DFT results

r²SCAN gives Na2S2O7 in P-1 a ΔEf of -1.75 eV per atom. Measurements on it find a formation enthalpy of -1938 kJ/mol (298 K).